Compound & Symmetry & System & Method & Result & observed \\
\hline
CuSn$_4$ & Ccce & under biaxial strain of -3% in the (010) plane & GGA-PBEsol & a-axis length 6.100 angstrom; length of lattice vector c 6.092 angstrom & - \\
ordered GaSe$_{0.5}$S$_{0.5}$ & P6$_3$mc & under biaxial strain of +1.5% in the (0001) plane & PBE+D3(BJ) & a-axis length 3.734 angstrom; length of lattice vector c 15.56 angstrom; density 4.428 g/cc; mean NN distance 2.421 angstrom; shortest bond length from Se to its first coordination sphere 2.464 angstrom; longest Se–neighbour distance in the first coordination sphere 2.464 angstrom & - \\
TeSe$_{11}$ & C2 & - & PBE+D3(BJ) & a-axis length 14.14 angstrom; cell length b 8.144 angstrom; length of lattice vector c 5.207 angstrom; density 5.517 g/cc; mean NN distance 2.464 angstrom; conventional unit cell angle β 90.22 degrees & - \\
MgCd3Zn2Te6 & P3m1 & -2% biaxial strain in the (0001) plane & GGA-PBEsol & a-axis length 4.383 angstrom; length of lattice vector c 22.48 angstrom; density 5.585 g/cc; mean NN distance 2.708 angstrom; shortest bond length from Cd to its first coordination sphere 2.763 angstrom; longest Cd–neighbour distance in the first coordination sphere 2.789 angstrom & - \\
Hf2TiMoN4 & R3m & - & GGA-PBE & a-axis length 3.134 angstrom; length of lattice vector c 30.43 angstrom; density 10.72 g/cc; mean NN distance 2.193 angstrom; shortest bond length from Mo to its first coordination sphere 2.196 angstrom; longest Mo–neighbour distance in the first coordination sphere 2.219 angstrom & - \\
ordered AlP$_{0.5}$As$_{0.5}$ & P3m1 & - & GGA-PBE & a-axis length 3.963 angstrom; length of lattice vector c 6.513 angstrom; density 2.996 g/cc; mean NN distance 2.412 angstrom; shortest bond length from Al to its first coordination sphere 2.394 angstrom; longest Al–neighbour distance in the first coordination sphere 2.485 angstrom & - \\
MnPd$_2$ & Pnma & - & GGA-PBEsol & a-axis length 5.401 angstrom; cell length b 3.927 angstrom; length of lattice vector c 8.040 angstrom; density 10.43 g/cc; mean NN distance 2.654 angstrom; shortest bond length from Pd to its first coordination sphere 2.646 angstrom & - \\
Mn$_3$Pt$_2$Si & I$\bar{4}$2d & - & GGA-PBE & a-axis length 8.007 angstrom; length of lattice vector c 11.34 angstrom & - \\
Bi$_2$Sb$_2$As$_3$Br$_3$ & Cm & uniaxially strained by -2.4% along [010] & PBE+D3(BJ) & a-axis length 15.38 angstrom; cell length b 3.956 angstrom; length of lattice vector c 9.236 angstrom; density 6.656 g/cc; mean NN distance 2.748 angstrom; shortest bond length from Bi to its first coordination sphere 2.778 angstrom & - \\
Be$_2$Cd$_2$HgSe$_5$ & P3m1 & - & GGA-PBE & a-axis length 4.068 angstrom; length of lattice vector c 34.54 angstrom; density 5.624 g/cc; mean NN distance 2.447 angstrom & - \\
α-quartz SiO2 & P3221 & +1.5% uniaxial strain along [1-100] & GGA-PBEsol & a-axis length 5.012 angstrom; length of lattice vector c 5.446 angstrom; density 2.547 g/cc; mean NN distance 1.621 angstrom; shortest bond length from Si to its first coordination sphere 1.620 angstrom; longest Si–neighbour distance in the first coordination sphere 1.625 angstrom & unstrained SiO2 (low quartz (α-quartz), P3121): a = 4.913 Å; unstrained SiO2 (quartz, P3121): density = 2.6 g/cm³ (293 K) \\
YNi$_3$Al$_4$O$_{12}$ & Im$\bar{3}$ & - & PBE+U & a-axis length 7.176 angstrom & - \\
LiOH & R3m & - & GGA-PBEsol & a-axis length 3.404 angstrom; length of lattice vector c 6.733 angstrom; density 1.766 g/cc; mean NN distance 1.302 angstrom; shortest bond length from O to its first coordination sphere 0.985 angstrom; longest O–neighbour distance in the first coordination sphere 0.985 angstrom & LiOH (tetragonal, P4/nmm): density = 1.45 g/cm³ \\
MoSTe & P$\bar{3}$m1 & - & PBE+D3(BJ) & a-axis length 3.319 angstrom; length of lattice vector c 12.94 angstrom; density 6.880 g/cc; mean NN distance 2.515 angstrom; shortest bond length from Mo to its first coordination sphere 2.420 angstrom; longest Mo–neighbour distance in the first coordination sphere 2.707 angstrom & - \\
Li2In3Sn2Pb & Pmmm & - & GGA-PBE & a-axis length 4.534 angstrom; cell length b 4.716 angstrom; length of lattice vector c 9.410 angstrom; density 6.627 g/cc; mean NN distance 3.237 angstrom; shortest bond length from Pb to its first coordination sphere 3.271 angstrom & - \\
Ni$_2$Sn & P6$_3$/mmc & under 10 GPa & GGA-PBEsol & a-axis length 4.165 angstrom; length of lattice vector c 5.100 angstrom; density 10.23 g/cc; mean NN distance 2.453 angstrom & - \\